crystal	symmetry	method	result
potassium zinc oxide K2ZnO2	Ibam, #72	HSE06	calculated smallest direct band-gap energy E_g,dir 3.72 eV
YNi2ScO6	R3	HSE06	calculated smallest direct band-gap energy E_g,dir 2.56 eV; density 5.47 g/cm3